{"compound": "ThSe2Cl2", "space_group": "C2/m", "system": "sheet, 2 layers", "method": "r2SCAN+D3(BJ)", "remark": "doubtful", "hole effective mass (harmonic mean over directions) [m₀]": 4.540}